When intermetallic TaTi₂Ru₃ (P4/mmm, No. 123) is calculated with r2SCAN, the heat of formation is -0.70 eV per atom.